DFT results

compound  space group  case  theory  WF [eV]
(10-10) CHf$_2$O surface  R-3m, no. 166  thickness t = 4.7 Å  PBEsol  3.86
TiNbRu4Al2  R-3m  (11-20) surface, 4.3 Å film  PBEsol  4.67